Relaxed structures from a DFT study of NH2 adsorbed on Ru(0001) precovered with 1.9 (MeCp) per nm²

They can include metastable forms and reference structures, such as a clean host or a free molecule. Learned potentials proposed many of the starting structures, and made any amorphous part.

A slab (C18H23NRu100), relaxed in rev-vdW-DF2 with the first 50 atoms held:
142
Lattice="13.5531 0 0 -6.7765 11.7373 0 0 0 22.5" pbc="T T F"
Ru 0 1.565 6
Ru 2.711 1.565 6
Ru 5.421 1.565 6
Ru 8.132 1.565 6
Ru 10.842 1.565 6
Ru -1.355 3.912 6
Ru 1.355 3.912 6
Ru 4.066 3.912 6
Ru 6.777 3.912 6
Ru 9.487 3.912 6
Ru -2.711 6.26 6
Ru 0 6.26 6
Ru 2.711 6.26 6
Ru 5.421 6.26 6
Ru 8.132 6.26 6
Ru -4.066 8.607 6
Ru -1.355 8.607 6
Ru 1.355 8.607 6
Ru 4.066 8.607 6
Ru 6.776 8.607 6
Ru -5.421 10.955 6
Ru -2.711 10.955 6
Ru 0 10.955 6
Ru 2.711 10.955 6
Ru 5.421 10.955 6
Ru 1.355 0.782 8.138
Ru 4.066 0.782 8.138
Ru 6.777 0.782 8.138
Ru 9.487 0.782 8.138
Ru 12.198 0.782 8.138
Ru 0 3.13 8.138
Ru 2.711 3.13 8.138
Ru 5.421 3.13 8.138
Ru 8.132 3.13 8.138
Ru 10.843 3.13 8.138
Ru -1.355 5.477 8.138
Ru 1.355 5.477 8.138
Ru 4.066 5.477 8.138
Ru 6.777 5.477 8.138
Ru 9.487 5.477 8.138
Ru -2.711 7.825 8.138
Ru 0 7.825 8.138
Ru 2.711 7.825 8.138
Ru 5.421 7.825 8.138
Ru 8.132 7.825 8.138
Ru -4.066 10.172 8.138
Ru -1.355 10.172 8.138
Ru 1.355 10.172 8.138
Ru 4.066 10.172 8.138
Ru 6.777 10.172 8.138
Ru 8.134 1.565 10.238
Ru 0.006 1.568 10.267
Ru 2.708 1.568 10.26
Ru 5.425 1.567 10.266
Ru 10.848 1.57 10.272
Ru -1.346 3.912 10.262
Ru 1.353 3.906 10.271
Ru 4.064 3.904 10.278
Ru 6.766 3.909 10.274
Ru 9.483 3.918 10.281
Ru -2.715 6.271 10.275
Ru -0.006 6.256 10.268
Ru 2.7 6.269 10.285
Ru 5.426 6.269 10.266
Ru 8.124 6.266 10.286
Ru -4.068 8.609 10.261
Ru -1.354 8.609 10.27
Ru 1.353 8.604 10.275
Ru 4.064 8.599 10.268
Ru 6.777 8.611 10.265
Ru -5.422 10.947 10.276
Ru 2.704 10.944 10.271
Ru 5.427 10.95 10.288
Ru -2.705 10.958 10.274
Ru 0.001 10.954 10.287
Ru 9.507 0.746 12.32
Ru 12.214 0.748 12.324
Ru 1.366 0.785 12.324
Ru 4.038 0.815 12.317
Ru 2.698 3.119 12.325
Ru 10.845 3.114 12.338
Ru 4.046 5.432 12.295
Ru 1.38 5.487 12.321
Ru 6.773 5.494 12.322
Ru 9.458 5.484 12.313
Ru 0.04 7.826 12.33
Ru 1.355 10.146 12.334
Ru -1.319 10.156 12.337
Ru 4.054 10.225 12.316
Ru 6.738 10.19 12.33
Ru 6.781 0.761 12.372
Ru 8.108 3.137 12.357
Ru -1.323 5.471 12.376
Ru -2.713 7.82 12.373
Ru 2.738 7.822 12.418
Ru 5.369 7.815 12.392
Ru 8.13 7.825 12.425
Ru -4.067 10.206 12.363
Ru 0.018 3.124 12.453
Ru 5.396 3.144 12.465
N 4.071 7.798 14.067
C 7.719 1.646 14.413
C -2.38 4.522 14.417
C -2.998 9.298 14.423
C 6.383 1.082 14.48
C 5.447 2.225 14.543
C -0.938 2.68 14.529
C 7.637 3.104 14.467
C 11.197 3.068 14.458
C -1.023 5.03 14.498
C 8.874 7.66 14.536
C -3.213 7.862 14.485
C 8.247 8.955 14.499
C -4.27 10.005 14.499
C 6.198 3.45 14.57
C -0.117 3.858 14.593
H 8.606 1.085 14.726
H 10.294 5.104 14.714
H 4.055 6.976 14.677
H 4.05 8.636 14.657
H -2.054 9.762 14.737
H -0.62 1.711 14.921
H 6.209 5.604 14.909
H 7.237 9.145 14.873
H 1.42 0.062 15.041
H 6.181 0.133 14.98
H 4.451 2.143 14.981
H 10.424 2.485 14.961
H 8.379 3.685 15.026
H -0.77 5.965 15.003
H 8.413 6.793 15.013
H -2.52 7.217 15.029
H 1.773 4.805 15.077
H 3.188 0.203 15.178
H 1.776 3.034 15.247
C 5.755 4.68 15.316
H 4.661 4.794 15.268
C -4.438 11.255 15.324
C 1.163 3.938 15.383
H 6.053 4.603 16.38
H -4.502 11.006 16.401
H 0.932 4.047 16.46

A slab (C18H23NRu100), relaxed in rev-vdW-DF2 with the first 50 atoms held:
142
Lattice="13.5531 0 0 -6.7765 11.7373 0 0 0 22.5" pbc="T T F"
Ru 0 1.565 6
Ru 2.711 1.565 6
Ru 5.421 1.565 6
Ru 8.132 1.565 6
Ru 10.842 1.565 6
Ru -1.355 3.912 6
Ru 1.355 3.912 6
Ru 4.066 3.912 6
Ru 6.777 3.912 6
Ru 9.487 3.912 6
Ru -2.711 6.26 6
Ru 0 6.26 6
Ru 2.711 6.26 6
Ru 5.421 6.26 6
Ru 8.132 6.26 6
Ru -4.066 8.607 6
Ru -1.355 8.607 6
Ru 1.355 8.607 6
Ru 4.066 8.607 6
Ru 6.776 8.607 6
Ru -5.421 10.955 6
Ru -2.711 10.955 6
Ru 0 10.955 6
Ru 2.711 10.955 6
Ru 5.421 10.955 6
Ru 1.355 0.782 8.138
Ru 4.066 0.782 8.138
Ru 6.777 0.782 8.138
Ru 9.487 0.782 8.138
Ru 12.198 0.782 8.138
Ru 0 3.13 8.138
Ru 2.711 3.13 8.138
Ru 5.421 3.13 8.138
Ru 8.132 3.13 8.138
Ru 10.843 3.13 8.138
Ru -1.355 5.477 8.138
Ru 1.355 5.477 8.138
Ru 4.066 5.477 8.138
Ru 6.777 5.477 8.138
Ru 9.487 5.477 8.138
Ru -2.711 7.825 8.138
Ru 0 7.825 8.138
Ru 2.711 7.825 8.138
Ru 5.421 7.825 8.138
Ru 8.132 7.825 8.138
Ru -4.066 10.172 8.138
Ru -1.355 10.172 8.138
Ru 1.355 10.172 8.138
Ru 4.066 10.172 8.138
Ru 6.777 10.172 8.138
Ru 0.003 1.569 10.279
Ru 2.702 1.556 10.28
Ru 5.424 1.566 10.275
Ru 8.132 1.565 10.257
Ru 10.839 1.565 10.281
Ru -1.347 3.912 10.287
Ru 1.356 3.902 10.256
Ru 4.06 3.906 10.282
Ru 6.772 3.914 10.266
Ru 9.483 3.908 10.267
Ru -2.703 6.262 10.282
Ru 0.006 6.265 10.257
Ru 2.699 6.265 10.278
Ru 5.429 6.263 10.279
Ru 8.132 6.258 10.281
Ru -4.066 8.602 10.28
Ru -1.36 8.609 10.261
Ru 1.347 8.599 10.286
Ru 4.068 8.599 10.268
Ru 6.79 8.599 10.272
Ru -5.411 10.96 10.259
Ru -2.717 10.954 10.27
Ru 0.005 10.962 10.274
Ru 2.706 10.951 10.265
Ru 5.425 10.957 10.26
Ru 4.074 0.787 12.312
Ru 12.188 0.816 12.326
Ru 0.011 3.109 12.338
Ru 2.736 3.124 12.327
Ru 5.38 3.149 12.341
Ru 10.867 3.118 12.318
Ru 4.083 5.413 12.304
Ru 6.785 5.497 12.338
Ru 9.467 5.494 12.327
Ru -2.713 7.845 12.332
Ru 8.147 7.766 12.34
Ru -1.351 10.172 12.316
Ru 1.371 10.161 12.318
Ru 4.057 10.218 12.299
Ru 6.759 10.17 12.326
Ru 6.77 0.759 12.38
Ru 9.497 0.772 12.444
Ru 8.146 3.149 12.363
Ru -1.374 5.471 12.352
Ru 1.375 5.477 12.393
Ru 0.011 7.836 12.425
Ru 2.792 7.848 12.374
Ru 5.39 7.805 12.381
Ru -4.043 10.182 12.404
Ru 1.355 0.785 12.453
N 4.104 7.796 14.061
C 7.042 2.152 14.428
C 0.065 5.005 14.442
C -5.312 9.712 14.442
C 6.938 10.368 14.447
C 0.429 0.072 14.506
C 8.605 0.414 14.531
C 7.151 0.702 14.512
C 9.332 1.652 14.537
C 8.359 2.764 14.48
C -1.242 5.661 14.489
C 1.122 5.989 14.505
C -0.953 7.105 14.491
C 0.469 7.318 14.535
C -4.273 10.711 14.53
C 1.847 0.307 14.599
H 6.135 2.687 14.737
H 4.127 6.962 14.657
H 4.113 8.622 14.668
H 8.377 8.668 14.745
H 0.192 3.964 14.762
H -0.311 0.79 14.872
H -1.686 7.832 14.855
H 6.076 9.921 14.946
H 10.328 1.762 14.968
H 8.53 3.713 14.991
H 2.07 5.791 15.009
H 0.934 8.187 15.003
H -3.324 10.518 15.034
H 2.217 11.226 14.961
H 3.45 1.694 15.094
H 11.071 4.014 15.126
H 10.222 5.58 15.053
H -0.547 10.555 15.062
H 5.172 0.238 15.238
H 1.821 2.34 15.34
C -2.372 5.095 15.309
C 2.432 1.428 15.42
C -0.571 11.621 15.355
H -2.188 5.245 16.39
H -0.301 11.691 16.426
H 2.476 1.132 16.486

A slab (C18H23NRu100), relaxed in rev-vdW-DF2 with the first 50 atoms held:
142
Lattice="13.5531 0 0 -6.7765 11.7373 0 0 0 22.5" pbc="T T F"
Ru 0 1.565 6
Ru 2.711 1.565 6
Ru 5.421 1.565 6
Ru 8.132 1.565 6
Ru 10.842 1.565 6
Ru -1.355 3.912 6
Ru 1.355 3.912 6
Ru 4.066 3.912 6
Ru 6.777 3.912 6
Ru 9.487 3.912 6
Ru -2.711 6.26 6
Ru 0 6.26 6
Ru 2.711 6.26 6
Ru 5.421 6.26 6
Ru 8.132 6.26 6
Ru -4.066 8.607 6
Ru -1.355 8.607 6
Ru 1.355 8.607 6
Ru 4.066 8.607 6
Ru 6.776 8.607 6
Ru -5.421 10.955 6
Ru -2.711 10.955 6
Ru 0 10.955 6
Ru 2.711 10.955 6
Ru 5.421 10.955 6
Ru 1.355 0.782 8.138
Ru 4.066 0.782 8.138
Ru 6.777 0.782 8.138
Ru 9.487 0.782 8.138
Ru 12.198 0.782 8.138
Ru 0 3.13 8.138
Ru 2.711 3.13 8.138
Ru 5.421 3.13 8.138
Ru 8.132 3.13 8.138
Ru 10.843 3.13 8.138
Ru -1.355 5.477 8.138
Ru 1.355 5.477 8.138
Ru 4.066 5.477 8.138
Ru 6.777 5.477 8.138
Ru 9.487 5.477 8.138
Ru -2.711 7.825 8.138
Ru 0 7.825 8.138
Ru 2.711 7.825 8.138
Ru 5.421 7.825 8.138
Ru 8.132 7.825 8.138
Ru -4.066 10.172 8.138
Ru -1.355 10.172 8.138
Ru 1.355 10.172 8.138
Ru 4.066 10.172 8.138
Ru 6.777 10.172 8.138
Ru 8.134 1.565 10.238
Ru 0.006 1.567 10.265
Ru 2.708 1.565 10.26
Ru 5.423 1.566 10.264
Ru 10.847 1.57 10.271
Ru -1.346 3.912 10.261
Ru 1.352 3.906 10.271
Ru 4.064 3.903 10.278
Ru 6.766 3.91 10.277
Ru 9.482 3.918 10.282
Ru -2.716 6.268 10.271
Ru -0.005 6.255 10.266
Ru 2.7 6.268 10.284
Ru 5.427 6.268 10.267
Ru 8.123 6.27 10.291
Ru -4.073 8.608 10.265
Ru -1.354 8.608 10.271
Ru 1.351 8.603 10.272
Ru 4.065 8.6 10.267
Ru 6.781 8.606 10.274
Ru -5.425 10.948 10.277
Ru 2.704 10.943 10.27
Ru 5.426 10.949 10.288
Ru -2.704 10.961 10.271
Ru 0.002 10.954 10.284
Ru 9.506 0.745 12.32
Ru 12.214 0.749 12.324
Ru 1.369 0.784 12.325
Ru 4.033 0.816 12.321
Ru 2.699 3.117 12.325
Ru 10.845 3.114 12.336
Ru 4.046 5.431 12.295
Ru 1.379 5.487 12.32
Ru 6.772 5.498 12.326
Ru 9.457 5.484 12.315
Ru 0.046 7.823 12.327
Ru 1.355 10.145 12.332
Ru -1.318 10.157 12.337
Ru 4.052 10.225 12.314
Ru 6.742 10.198 12.326
Ru 6.781 0.761 12.364
Ru 0.02 3.12 12.448
Ru 8.108 3.137 12.36
Ru -1.325 5.466 12.38
Ru -2.705 7.817 12.354
Ru 2.736 7.821 12.413
Ru 5.366 7.812 12.39
Ru -4.075 10.2 12.354
Ru 5.398 3.143 12.465
Ru 8.138 7.829 12.468
N 4.052 7.789 14.063
C 7.742 1.664 14.407
C -2.345 4.551 14.424
C -2.933 9.324 14.392
C 6.418 1.07 14.474
C 5.458 2.19 14.539
C -0.951 2.67 14.52
C 7.628 3.118 14.471
C 11.195 3.094 14.454
C -0.976 5.02 14.503
C -3.081 7.879 14.472
C -4.239 9.948 14.492
C 6.18 3.433 14.574
C -0.099 3.826 14.59
C 9.021 7.618 14.582
C 8.32 8.867 14.622
H 8.641 1.119 14.715
H 10.347 5.151 14.732
H 4.024 6.965 14.671
H 4.024 8.624 14.656
H -2.001 9.834 14.671
H -0.654 1.69 14.902
H 6.176 5.578 14.942
H 6.239 0.118 14.976
H 4.459 2.077 14.966
H 10.412 2.533 14.967
H 8.359 3.715 15.025
H -0.692 5.95 15.002
H 8.615 6.714 15.043
H -2.343 7.27 14.995
H 6.458 9.941 14.968
H -4.394 10.923 14.96
H 1.812 4.723 15.085
H 1.769 2.951 15.248
C 5.717 4.649 15.331
H 4.623 4.76 15.267
C 1.179 3.87 15.385
H 6.397 8.205 15.353
C 7.041 9.093 15.375
H 5.997 4.558 16.398
H 7.283 9.337 16.428
H 0.946 3.98 16.462

A slab (C18H23NRu100), relaxed in rev-vdW-DF2 with the first 50 atoms held:
142
Lattice="13.5531 0 0 -6.7765 11.7373 0 0 0 22.5" pbc="T T F"
Ru 0 1.565 6
Ru 2.711 1.565 6
Ru 5.421 1.565 6
Ru 8.132 1.565 6
Ru 10.842 1.565 6
Ru -1.355 3.912 6
Ru 1.355 3.912 6
Ru 4.066 3.912 6
Ru 6.777 3.912 6
Ru 9.487 3.912 6
Ru -2.711 6.26 6
Ru 0 6.26 6
Ru 2.711 6.26 6
Ru 5.421 6.26 6
Ru 8.132 6.26 6
Ru -4.066 8.607 6
Ru -1.355 8.607 6
Ru 1.355 8.607 6
Ru 4.066 8.607 6
Ru 6.776 8.607 6
Ru -5.421 10.955 6
Ru -2.711 10.955 6
Ru 0 10.955 6
Ru 2.711 10.955 6
Ru 5.421 10.955 6
Ru 1.355 0.782 8.138
Ru 4.066 0.782 8.138
Ru 6.777 0.782 8.138
Ru 9.487 0.782 8.138
Ru 12.198 0.782 8.138
Ru 0 3.13 8.138
Ru 2.711 3.13 8.138
Ru 5.421 3.13 8.138
Ru 8.132 3.13 8.138
Ru 10.843 3.13 8.138
Ru -1.355 5.477 8.138
Ru 1.355 5.477 8.138
Ru 4.066 5.477 8.138
Ru 6.777 5.477 8.138
Ru 9.487 5.477 8.138
Ru -2.711 7.825 8.138
Ru 0 7.825 8.138
Ru 2.711 7.825 8.138
Ru 5.421 7.825 8.138
Ru 8.132 7.825 8.138
Ru -4.066 10.172 8.138
Ru -1.355 10.172 8.138
Ru 1.355 10.172 8.138
Ru 4.066 10.172 8.138
Ru 6.777 10.172 8.138
Ru 0.011 1.561 10.289
Ru 2.713 1.56 10.275
Ru 5.423 1.567 10.276
Ru 8.132 1.562 10.255
Ru 10.845 1.568 10.274
Ru -1.35 3.917 10.288
Ru 1.36 3.915 10.263
Ru 4.059 3.911 10.285
Ru 6.773 3.912 10.272
Ru 9.484 3.908 10.264
Ru -2.717 6.267 10.275
Ru 0.007 6.258 10.259
Ru 2.703 6.263 10.274
Ru 5.428 6.266 10.28
Ru 8.128 6.261 10.275
Ru -4.071 8.614 10.287
Ru -1.359 8.608 10.264
Ru 1.352 8.593 10.286
Ru 4.07 8.603 10.272
Ru 6.786 8.605 10.267
Ru -5.421 10.957 10.261
Ru -2.702 10.961 10.258
Ru 0.004 10.961 10.272
Ru 2.709 10.958 10.274
Ru 5.422 10.95 10.255
Ru 4.087 0.783 12.333
Ru 12.178 0.787 12.318
Ru 0.004 3.112 12.321
Ru 2.732 3.138 12.332
Ru 5.375 3.144 12.343
Ru 10.877 3.115 12.32
Ru 4.081 5.415 12.311
Ru 6.774 5.496 12.332
Ru 9.458 5.489 12.322
Ru -2.735 7.828 12.337
Ru 8.124 7.774 12.324
Ru -1.343 10.173 12.316
Ru 1.37 10.163 12.313
Ru 4.057 10.216 12.303
Ru 1.348 0.79 12.378
Ru 6.775 0.752 12.383
Ru 9.498 0.777 12.443
Ru 8.136 3.159 12.354
Ru -1.376 5.465 12.364
Ru 0.012 7.838 12.359
Ru 2.799 7.844 12.384
Ru 5.399 7.812 12.38
Ru -4.047 10.154 12.374
Ru 6.776 10.18 12.424
Ru 1.354 5.46 12.454
N 4.135 7.825 14.063
C 7.013 2.171 14.418
C -1.216 6.805 14.394
C -4.307 11.467 14.428
C 1.18 0.419 14.504
C 7.268 0.747 14.503
C 9.333 1.889 14.501
C 8.27 2.917 14.483
C -1.022 5.371 14.492
C 1.088 6.418 14.532
C 0.074 7.498 14.482
C 7.594 9.802 14.527
C -4.502 10.032 14.488
C 6.938 11.078 14.521
C 8.738 0.581 14.552
C 0.433 5.147 14.553
H 6.062 2.624 14.727
H 4.186 6.994 14.663
H -2.153 7.291 14.702
H 4.159 8.656 14.662
H 3.396 0.217 14.755
H 10.33 2.109 14.893
H 7.153 8.887 14.925
H 5.944 11.248 14.94
H 6.59 0.065 15.018
H 0.875 4.254 14.987
H -1.738 4.705 14.976
H 2.071 6.591 14.967
H -3.796 9.363 14.984
H 2.438 11.46 15.025
H 9.295 4.739 15.064
H 1.171 9.244 15.142
H 0.067 2.133 15.208
H 7.527 4.83 15.166
H -0.599 9.437 15.159
H 1.842 2.33 15.259
C 8.389 4.163 15.324
C 0.22 8.724 15.349
C 1.019 1.614 15.409
H 8.44 3.905 16.4
H 0.202 8.453 16.423
H 1.022 1.301 16.471
